Computed values

Calculations on rocksalt-structured SrO (stress-free, space group Fm-3m) with r2SCAN+rVV10 (remark: not checked against measurements) yield an O contribution to the valence band maximum of 0.95, a Sr contribution to the valence band maximum of 0.05 and a normalised weight w_Sr at the conduction band edge of 0.98.

Calculations on rutile TiO2 with 2 Ti replaced by Ga and 1 oxygen vacancy in a supercell of 8 formula units (lowest-energy arrangement considered, (110) film with in-plane lattice parameters fixed to those of SnO2, SG P1) with r2SCAN+rVV10 (remark: not checked against measurements; for one orientation of the dopants) yield an O contribution to the valence band maximum of 0.98, a normalised weight w_Ti at the conduction band edge of 0.90 and a normalised weight w_O at the conduction band edge of 0.07.

With r2SCAN+rVV10, we obtain for a perovskite SrTiO3/CaZrO3 (001) superlattice (Pc phase at zero stress, repeating sequence of 1 and 1 cation layers) (remark: not checked against measurements) an O contribution to the valence band maximum of 0.95, a normalised weight w_Ti at the conduction band edge of 0.86 and a normalised weight w_O at the conduction band edge of 0.11.

Calculations on a perovskite SrTiO3 supercell of 4 formula units with 1 Ti replaced by Mg and 1 O removed (lowest-energy configuration found, zero stress, space group Pm) with r2SCAN+rVV10 (remark: not checked against measurements) yield an O contribution to the valence band maximum of 0.98 and a normalised weight w_Ti at the conduction band edge of 0.95.

With r2SCAN+rVV10, we obtain for r-TiO2 (rutile phase) (coherently strained (111) film, biaxial ε∥ = +1%, C2/c symmetry) (remark: not checked against measurements; its symmetry isn't settled) an O contribution to the valence band maximum of 0.96 and a normalised weight w_Ti at the conduction band edge of 0.97.

Calculations on (Mg, W) co-doped anatase TiO2 (1 Mg_Ti + 1 W_Ti in 8 f.u.) (lowest-energy config. found, stress = 0, SG P-42m) with r2SCAN+rVV10 (remark: not checked against measurements) yield an O contribution to the valence band maximum of 0.97 and a normalised weight w_Ti at the conduction band edge of 0.98.

With r2SCAN+rVV10, we obtain for (B, H) co-doped anatase TiO2 (1 B_Ti + 1 H_i in 8 f.u.) (lowest in energy of the arrangements tried, cell shape and volume relaxed, space group P1) (remark: not checked against measurements) an O contribution to the valence band maximum of 0.94, a Ti contribution to the valence band maximum of 0.06 and a normalised weight w_Ti at the conduction band edge of 0.97.

Calculations on anatase-type TiO2 ((001)-oriented film, in-plane lattice constants fixed to those of CaRuO3, space group I41/amd) with r2SCAN+rVV10 (remark: not checked against measurements) yield an O contribution to the valence band maximum of 0.97 and a normalised weight w_Ti at the conduction band edge of 0.98.

Calculations on NaTaO3 (perovskite) ((001)-oriented film under +3% biaxial strain, space group Cc) with r2SCAN+rVV10 (remark: not checked against measurements) yield an O contribution to the valence band maximum of 0.99, a normalised weight w_Ta at the conduction band edge of 0.94 and a normalised weight w_O at the conduction band edge of 0.06.

With r2SCAN+rVV10, we obtain for a B1-SrO/B1-BaO (001) superlattice (layers alternately 2 and 1 cation planes thick, unstressed cell, SG I4/mmm) (remark: not checked against measurements) an O contribution to the valence band maximum of 0.84, a Ba contribution to the valence band maximum of 0.15, a normalised weight w_Sr at the conduction band edge of 0.65 and a normalised weight w_Ba at the conduction band edge of 0.33.

With r2SCAN+rVV10, we obtain for anatase TiO2 with 1 Mg for Ti and 1 O vacancy in 16 formula units (lowest arrangement found, stress-free, space group Pm) (remark: not checked against measurements) an O contribution to the valence band maximum of 0.96 and a normalised weight w_Ti at the conduction band edge of 0.97.

With r2SCAN+rVV10, we obtain for rutile TiO2 with 2 Ti replaced by Al and 1 oxygen vacancy in a supercell of 8 formula units (lowest-energy arrangement considered, (101) film with in-plane lattice parameters fixed to those of SnO2, SG P1) (remark: not checked against measurements) an O contribution to the valence band maximum of 0.96, a normalised weight w_Ti at the conduction band edge of 0.89 and a normalised weight w_O at the conduction band edge of 0.09.

With r2SCAN+rVV10, we obtain for the Ruddlesden–Popper (RP) compound Ba3Sn2O7 (unstressed I4/mmm structure) (remark: not checked against measurements) an O contribution to the valence band maximum of 0.99, a normalised weight w_Sn at the conduction band edge of 0.55 and a normalised weight w_O at the conduction band edge of 0.42.

With r2SCAN+rVV10, we obtain for SrTiO3 perovskite with 2 Gd on Sr sites and 1 strontium vacancy per 8 f.u. (energetically preferred among the configurations studied, mechanically free, space group No. 25 (Pmm2)) (remark: not checked against measurements; 4f levels left out) an O contribution to the valence band maximum of 0.97 and a normalised weight w_Ti at the conduction band edge of 0.95.

Calculations on the Ruddlesden–Popper (RP) compound Sr3Sn2O7 (stress-free, space group Cmc21) with r2SCAN+rVV10 (remark: not checked against measurements) yield an O contribution to the valence band maximum of 0.95, a normalised weight w_O at the conduction band edge of 0.46, a normalised weight w_Sn at the conduction band edge of 0.44 and a normalised weight w_Sr at the conduction band edge of 0.10.

With r2SCAN+rVV10, we obtain for perovskite PbSnO3 (stress-free, space group R3c) (remark: not checked against measurements) an O contribution to the valence band maximum of 0.74, a Pb contribution to the valence band maximum of 0.24, a normalised weight w_Sn at the conduction band edge of 0.52 and a normalised weight w_O at the conduction band edge of 0.44.

With r2SCAN+rVV10, we obtain for perovskite SrTiO3 with 1 Ba for Sr in 4 formula units ((001) film clamped to the lattice of SrRuO3, space group Pm) (remark: not checked against measurements; for one orientation of the dopants) an O contribution to the valence band maximum of 0.99 and a normalised weight w_Ti at the conduction band edge of 0.95.

Calculations on Hf-substituted perovskite SrTiO3 (3 Hf on Ti sites per 8 formula units) (space group P1, single quasi-random configuration, relaxed stress-free cell) with r2SCAN+rVV10 (remark: not checked against measurements) yield an O contribution to the valence band maximum of 0.97, a normalised weight w_Ti at the conduction band edge of 0.90 and a normalised weight w_O at the conduction band edge of 0.07.

With r2SCAN+rVV10, we obtain for a rutile TiO2/HfO2 (110) superlattice (alternating slabs of 1 and 1 cation planes, mechanically free, Pm) (remark: not checked against measurements) an O contribution to the valence band maximum of 0.99, a normalised weight w_Ti at the conduction band edge of 0.87, a normalised weight w_Hf at the conduction band edge of 0.07 and a normalised weight w_O at the conduction band edge of 0.06.

Calculations on Ruddlesden-Popper Sr2TiO4 with Ti-site Zr substitution (x = 1/4 per formula unit) (unstressed P4/m structure) with r2SCAN+rVV10 (remark: not checked against measurements) yield an O contribution to the valence band maximum of 0.97 and a normalised weight w_Ti at the conduction band edge of 0.95.

Calculations on (Ga, Mo) co-doped anatase TiO2 (2 Ga_Ti + 1 Mo_Ti in 16 f.u.) (lowest-energy config. found, stress = 0, SG P-4m2) with r2SCAN+rVV10 (remark: not checked against measurements) yield an O contribution to the valence band maximum of 0.97 and a normalised weight w_Ti at the conduction band edge of 0.97.

With r2SCAN+rVV10, we obtain for BaSnO3 (perovskite) ((110) film at 0% biaxial strain, space group Pm-3m) (remark: not checked against measurements) an O contribution to the valence band maximum of 0.99, a normalised weight w_Sn at the conduction band edge of 0.70 and a normalised weight w_O at the conduction band edge of 0.29.

Calculations on anatase TiO2 with 2 In for Ti and 2 F for O in 8 formula units (lowest arrangement found, stress-free, space group P-421m) with r2SCAN+rVV10 (remark: not checked against measurements) yield an O contribution to the valence band maximum of 0.92 and a normalised weight w_Ti at the conduction band edge of 0.98.

With r2SCAN+rVV10, we obtain for perovskite PbZrO3 (stress-free, space group R3c) (remark: not checked against measurements) an O contribution to the valence band maximum of 0.70, a Pb contribution to the valence band maximum of 0.29, a normalised weight w_Pb at the conduction band edge of 0.64, a normalised weight w_O at the conduction band edge of 0.29 and a normalised weight w_Zr at the conduction band edge of 0.07.

With r2SCAN+rVV10, we obtain for (La, Sc) co-substituted perovskite SrTiO3 (1 La on Sr sites and 1 Sc on Ti sites per 8 formula units) (one quasi-random cell, stress-free, space group R3) (remark: not checked against measurements) an O contribution to the valence band maximum of 0.96, a normalised weight w_Ti at the conduction band edge of 0.92 and a normalised weight w_O at the conduction band edge of 0.05.

Calculations on (Mg, La) co-substituted perovskite SrTiO3 (1 Mg on Ti sites and 2 La on Sr sites per 4 formula units) (lowest in energy of the arrangements tried, cell shape and volume relaxed, space group P1) with r2SCAN+rVV10 (remark: not checked against measurements) yield an O contribution to the valence band maximum of 0.95, a normalised weight w_Ti at the conduction band edge of 0.93 and a normalised weight w_O at the conduction band edge of 0.05.

With r2SCAN+rVV10, we obtain for rutile TiO2 with 4 interstitial H and 1 Ti vacancy in 8 formula units (lowest arrangement found, stress-free, space group P1) (remark: not checked against measurements) an O contribution to the valence band maximum of 0.97, a normalised weight w_Ti at the conduction band edge of 0.92 and a normalised weight w_O at the conduction band edge of 0.07.

With r2SCAN+rVV10, we obtain for rutile TiO2 with 2 Ti replaced by La and 1 oxygen vacancy in a supercell of 16 formula units (lowest in energy of the arrangements tried, cell shape and volume relaxed, space group P1) (remark: not checked against measurements; the rutile cell is partly reconstructed; the rutile cell can't hold a distortion that may lower it) an O contribution to the valence band maximum of 0.98, a normalised weight w_Ti at the conduction band edge of 0.94 and a normalised weight w_O at the conduction band edge of 0.06.

Calculations on perovskite SrTiO3 with 1 Sr for Ti and 1 O vacancy in 8 formula units (lowest arrangement found, stress-free, space group P1) with r2SCAN+rVV10 (remark: not checked against measurements) yield an O contribution to the valence band maximum of 0.94, a Sr contribution to the valence band maximum of 0.05, a normalised weight w_Ti at the conduction band edge of 0.90 and a normalised weight w_O at the conduction band edge of 0.08.

Calculations on rutile TiO2 with 1 Ge for Ti in 8 formula units ((001) film at +2% biaxial strain, space group P-1) with r2SCAN+rVV10 (remark: not checked against measurements) yield an O contribution to the valence band maximum of 0.96, a normalised weight w_Ti at the conduction band edge of 0.91 and a normalised weight w_O at the conduction band edge of 0.07.

Calculations on perovskite SrTiO3 with 1 substitutional Sc_Ti and 1 interstitial H in 4 formula units (lowest in energy of the arrangements tried, cell shape and volume relaxed, space group P1) with r2SCAN+rVV10 (remark: not checked against measurements) yield an O contribution to the valence band maximum of 0.96 and a normalised weight w_Ti at the conduction band edge of 0.95.

With r2SCAN+rVV10, we obtain for Sn-substituted perovskite CaTiO3 (4 Sn on Ti sites per 8 formula units) (space group P1, single quasi-random configuration, relaxed stress-free cell) (remark: not checked against measurements) an O contribution to the valence band maximum of 0.93, a normalised weight w_Ti at the conduction band edge of 0.87 and a normalised weight w_O at the conduction band edge of 0.10.